DFT results

| Compound | Case | Method | Remark | Silicon–silicon bond length [Å] | Smallest bonded Si–Ge distance [Å] | Si-Ge bond length (max) [Å] | r(Si_surf–Ti_ads) [Å] |
|---|---|---|---|---|---|---|---|
| Si0.5Ge0.5(100)-(2×1), with one H on each dimer atom | surface Si atom (bonded to Si and 2 Ge, and to Ti of the adsorbate; 0.1 Å above the adsorbate-free surface's top heavy atom) beside the adsorbed product of the step Si-H* + Ti(NMe2)4 → Si-Ti(NMe2)3* + HNMe2, coverage 0.82 per nm² | r2SCAN+rVV10 | one random arrangement of the alloy; the product may have lower forms | 2.39 | 2.43 | 2.47 | 2.68 |